First-principles data

Task: estimate the HISS result for a regular Ga-O bond near the interface of Al2SiO5 on GaN(0001) (0.1 Å into the amorphous Al2SiO5 from interface 1, the Ga face, (0001), of GaN against Al2SiO5, total charge 0, reaction: Ga-O + H2 → Ga-H + H-O) (remark: one path at one site in one model; not checked against measurements).
Answer: energy of the initial state relative to the neutral site alone and H2 in the gas 0.85 eV and energy of the transition state relative to the neutral site alone and H2 in the gas 2.06 eV